First-principles data

compound	system	theory	remark	result
single Cu adatom at a B-type step on Cu(111) with 50% Si in the edge row, at every other site	-	transition-state theory on RPBE with r2SCAN+rVV10's prefactor	the same calculation in r2SCAN+rVV10 missed its lab check on barriers; the added element's arrangement is assumed	rate per path of descending the step by a hop (25 °C) 3.7e+08 s⁻¹; rate per path of descending the step by a hop (100 °C) 2.1e+09 s⁻¹; rate per path of descending the step by a hop (250 °C) 1.6e+10 s⁻¹; rate per path of descending the step by a hop (400 °C) 4.7e+10 s⁻¹
second intermediate in the aqueous cleavage of the Si-O bond of Si(OH)2F-OSi(OH)3 (a cluster model of SiO2) by two HF	3 further explicit waters, etchant at 1 mol/L, its parts already together, associative path; at this point: adduct	ωB97M-V/SMD//B3LYP-D4	-	Si-O Wiberg bond order (bond to the leaving group) 0.37; intrinsic atomic orbital charge on the central Si 1.99 e; intrinsic atomic orbital charge on the leaving O -0.88 e